First-principles data

* MnFe$_{2}$NiB$_{2}$ [Fmm2, orthorhombic], $\mathrm{Cu_{Mn}}$, site fraction 1/6: GGA-PBEsol DOS within ~0.4 eV of E$_{F}$ 0.765 states/eV per atom, spin polarization around the Fermi energy 2.50 %, total spin magnetic moment of the cell 29.58 μB, largest local spin magnetic moment μ$_{spin}$ 1.926 μB
* TaMoCuAl$_{5}$ [P4/mmm, tetragonal], $\mathrm{Ge_{Al}}$ (next to 6 Al, 2 Cu, 2 Mo and 2 Ta), site fraction 1/20: revTPSS DOS within ~0.4 eV of E$_{F}$ 0.306 states/eV per atom
* ordered Ta$_{0.25}$Nb$_{0.75}$N [Imm2, orthorhombic], $\mathrm{V_{Nb}}^{0}$ (site 1 of 2), cell size N$_{atoms}$ = 32: GGA-PBEsol DOS within ~0.4 eV of E$_{F}$ 0.278 states/eV per atom
* AgAl [R-3m], neutral Al vacancy, 32-atom cell: GGA-PBE DOS within ~0.4 eV of E$_{F}$ 0.354 states/eV per atom
* TaMoSe4 [P-6m2]: LAK DOS within ~0.4 eV of E$_{F}$ 0.336 states/eV per atom
* Cd$_{2}$SnSe$_{3}$ [P-3m1, trigonal], $\mathrm{Ga_{Sn}}$, site fraction 1/4: GGA-PBEsol DOS within ~0.4 eV of E$_{F}$ 0.155 states/eV per atom
* PtNi$_{3}$Al$_{4}$ [P4/mmm, tetragonal], $\mathrm{Ag_{Ni}}$ (site 2 of 2), 16.7% Ag doping: LDA DOS within ~0.4 eV of E$_{F}$ 0.371 states/eV per atom
* TiHfCN [P4mm, tetragonal], $\mathrm{Zr_{Hf}}$ (next to 4 C and 2 N), 12.5% Zr doping: LDA DOS within ~0.4 eV of E$_{F}$ 0.263 states/eV per atom
* CoCu$_{2}$Al$_{3}$ [P4/mmm, tetragonal]: GGA-PBE DOS within ~0.4 eV of E$_{F}$ 0.317 states/eV per atom, spin polarization around the Fermi energy -6.06 %, largest local spin magnetic moment μ$_{spin}$ 0.568 μB
* V2CoNiSi2 [P-4m2], neutral Co interstitial, 24-atom cell: GGA-PBE (remark: doubtful) DOS within ~0.4 eV of E$_{F}$ 0.825 states/eV per atom, spin polarization around the Fermi energy 19.41 %, total spin magnetic moment of the cell 3.463 μB
* Ta$_{2}$NbN$_{3}$ [Pmc2$_{1}$, orthorhombic]: BLYP DOS within ~0.4 eV of E$_{F}$ 0.128 states/eV per atom
* TiNbRu$_{4}$Al$_{2}$ [R-3m, rhombohedral], $\mathrm{Zn_{Al}}$, 12.5% Zn doping: GGA-PBEsol (remark: doubtful) DOS within ~0.4 eV of E$_{F}$ 0.519 states/eV per atom
* MnCoSi [Pnma]: BLYP DOS within ~0.4 eV of E$_{F}$ 0.710 states/eV per atom, spin polarization around the Fermi energy -20.48 %, largest local spin magnetic moment μ$_{spin}$ 2.650 μB; vs experiment: ordered moment = 3 μB (TiNiSi type, for Mn, approximate)
* HfWN2 [P-6m2], C substituting for N, 1 in 18: GGA-PBEsol DOS within ~0.4 eV of E$_{F}$ 0.341 states/eV per atom
* Ge$_{2}$SbGaTe$_{5}$ [P3m1, trigonal], $\mathrm{Ge_{Sb}}^{0}$, cell size N$_{atoms}$ = 36: rVV10 DOS within ~0.4 eV of E$_{F}$ 0.389 states/eV per atom
* ordered Hf$_{0.2}$Ti$_{0.8}$N [R-3m, rhombohedral], $\mathrm{V_{Ti}}^{0}$ (site 1 of 2), cell size N$_{atoms}$ = 40: GGA-PBEsol DOS within ~0.4 eV of E$_{F}$ 0.367 states/eV per atom
* ordered NbS$_{1.5}$Se$_{0.5}$ [P3m1, trigonal], $\mathrm{Ta_{Nb}}$ (site 4 of 4), 8.33% Ta doping: r2SCAN+D3(BJ)-ATM (remark: doubtful) DOS within ~0.4 eV of E$_{F}$ 0.659 states/eV per atom
* HfWTi$_{2}$O$_{8}$ [Cmm2, orthorhombic], $\mathrm{V_{Ti}}^{0}$ (site 2 of 2), cell size N$_{atoms}$ = 24: LDA DOS within ~0.4 eV of E$_{F}$ 0.000 states/eV per atom
* CSi$_{3}$ [P2/m, monoclinic]: r²SCAN DOS within ~0.4 eV of E$_{F}$ 0.139 states/eV per atom
* ordered In$_{0.25}$Ga$_{0.75}$As$_{0.5}$Sb$_{0.5}$ [Pm, monoclinic]: GGA-PBE DOS within ~0.4 eV of E$_{F}$ 0.097 states/eV per atom
* Ti5Si3 [P63/mcm], neutral Ti interstitial, 32-atom cell: GGA-PBEsol DOS within ~0.4 eV of E$_{F}$ 0.754 states/eV per atom
* BAlSb$_{2}$ [R3m, rhombohedral], $\mathrm{V_{Sb}}^{0}$ (next to 1 Al and 3 B), cell size N$_{atoms}$ = 28: r²SCAN DOS within ~0.4 eV of E$_{F}$ 0.184 states/eV per atom
* Ag$_{5}$SnPbO$_{6}$ [P312, trigonal]: r2SCAN+rVV10 DOS within ~0.4 eV of E$_{F}$ 0.115 states/eV per atom
* ordered HfS$_{0.5}$Se$_{0.75}$Te$_{0.75}$ [P3m1, trigonal], $\mathrm{V_{Te}}^{0}$ (site 3 of 3), cell size N$_{atoms}$ = 36: vdW-DF-cx DOS within ~0.4 eV of E$_{F}$ 0.309 states/eV per atom
* Hf3TiN4 [Pm-3m]: GGA-PBEsol DOS within ~0.4 eV of E$_{F}$ 0.357 states/eV per atom
* Cu$_{2}$TlTe$_{2}$ [I4/mmm, tetragonal], $\mathrm{Cu_{Tl}}^{0}$, cell size N$_{atoms}$ = 25: rSCAN DOS within ~0.4 eV of E$_{F}$ 0.354 states/eV per atom
* W7Mo [P-4m2], neutral Mo vacancy, 32-atom cell: AM05 DOS within ~0.4 eV of E$_{F}$ 0.536 states/eV per atom
* Al2PBi [R-3m], Hf substituting for Al, under -1.2% of biaxial strain in the (0001) plane, 12.5% Hf: GGA-PBE DOS within ~0.4 eV of E$_{F}$ 0.450 states/eV per atom
* HfTa2Nb4N7 [C2/m]: r²SCAN DOS within ~0.4 eV of E$_{F}$ 0.355 states/eV per atom
* ordered Hf$_{0.75}$Zr$_{0.25}$N [Pm-3m, cubic]: r²SCAN DOS within ~0.4 eV of E$_{F}$ 0.297 states/eV per atom, VRH shear modulus G 168.5 GPa, Young's modulus E in the Hill approximation 422.3 GPa, mixing enthalpy with respect to Fm-3m ZrN and Fm-3m HfN 3.368 meV/atom, isotropic Poisson ratio (VRH) 0.253, longitudinal sound speed in the polycrystalline material 6.464 km/s
* TiTaAl$_{4}$ [Amm2, orthorhombic], $\mathrm{Zr_{Ti}}$, 25% Zr doping: GGA-PBE DOS within ~0.4 eV of E$_{F}$ 0.428 states/eV per atom
* W$_{2}$NiAl$_{5}$ [P4/mmm, tetragonal], $\mathrm{Al_{W}}^{0}$ (next to 8 Al and 4 Ni), cell size N$_{atoms}$ = 32: GGA-PBEsol DOS within ~0.4 eV of E$_{F}$ 0.392 states/eV per atom, largest local spin magnetic moment μ$_{spin}$ 0.000 μB